{"formula": "LuCu2", "sg": "#74", "xc": "r2SCAN+SOC", "remark": "not checked against measurements", "λep": 0.399, "λtr (∥ a)": 0.432, "λtr along the b axis": 0.384, "λtr along the c axis": 0.411, "ω_log [meV]": 9.69}